LDA predicts that NbWSe3Te (space group P3m1, no. 156) (remark: doubtful) has a DOS within ~0.4 eV of EF of 0.476 states/eV per atom.
PBEsol predicts that Zr5CN4 (space group R-3m, no. 166) has a DOS within ~0.4 eV of EF of 0.292 states/eV per atom.
PBEsol+D3(BJ) gives As substituting for Te (next to 4 Bi and 2 Sb) in BiSbTe3 (space group Immm) (8.33% As) (remark: doubtful: differences from other cells or methods may come from unequal k-meshes, smearings or other settings) a DOS within ~0.4 eV of EF of 0.623 states/eV per atom.
PBE gives IrCoSi4 (space group R-3m, no. 166) a DOS within ~0.4 eV of EF of 0.340 states/eV per atom.
PW91 gives K2AgBiSb2 (space group P-4m2, no. 115) a DOS within ~0.4 eV of EF of 0.145 states/eV per atom.
PBE gives a Bi(Nb) center (next to 6 N) in Ta2Nb2CN3 (space group P3m1, no. 156) (12.5% Bi doping) a DOS within ~0.4 eV of EF of 0.380 states/eV per atom.
PBE predicts that ZrTaB2 (space group R-3m, no. 166) has a DOS within ~0.4 eV of EF of 0.346 states/eV per atom.
LDA gives a Cu(Ni) center in NiAl3 (space group P-6m2, no. 187) (25% Cu doping) a DOS within ~0.4 eV of EF of 0.405 states/eV per atom.
PBEsol predicts that PdPtGeSi (space group Pm, no. 6) has a DOS within ~0.4 eV of EF of 0.261 states/eV per atom and a formation energy referenced to the Pmc21 phases of Pt2GeSi and Pd2GeSi of -11.97 meV/atom.
LDA gives Ag5NiSn2 (space group Pmm2) a DOS within ~0.4 eV of EF of 0.352 states/eV per atom.
MS2 predicts that a neutral Ni(Co) center in CoNiSi2 (space group Pmm2, no. 25) (32 atoms/cell) has a DOS within ~0.4 eV of EF of 0.241 states/eV per atom, a spin polarization ratio near the Fermi energy of -21.13 %, a net spin magnetic moment per cell of 2.988 Bohr magnetons and a highest spin magnetic moment among all atomic sites of 0.589 Bohr magnetons.
PBEsol predicts that Si5C3Ge2 (space group R3m, no. 160) has a DOS within ~0.4 eV of EF of 0.239 states/eV per atom.
PBE+D3 predicts that a S(C) center (site 3 of 5) in Si6C5Ge (space group Cm, no. 8) (1 in every 15 substituted) has a DOS within ~0.4 eV of EF of 0.147 states/eV per atom.
optB86b-vdW predicts that rock-salt HfC (space group Fm-3m) has a DOS within ~0.4 eV of EF of 0.144 states/eV per atom.
PBE predicts that a Co(Fe) center in L12 Ni3Fe (1 in every 8 substituted) has a DOS within ~0.4 eV of EF of 0.970 states/eV per atom, a spin polarization ratio near the Fermi energy of -63.04 %, a net spin magnetic moment per cell of 37.5 Bohr magnetons and a highest spin magnetic moment among all atomic sites of 2.915 Bohr magnetons.
SCAN predicts that a neutral Si vacancy (10-fold site) in ZrTa2Si6 (space group C222) (36-atom cell) has a DOS within ~0.4 eV of EF of 0.306 states/eV per atom.